When LiMgCo12P8 (P-6m2, No. 187) is calculated with PET-OMat-S (machine-learned potential), the bulk modulus is 194 GPa.
When the (11-20) surface of TlSbPBr (R3m) (4.0 Å film) is calculated with DFT (PBEsol), the mean distance to the nearest neighbour is 2.688 Å, the distance between the film's outermost nuclei is 2.356 Å and the shortest distance between two atoms is 2.433 Å.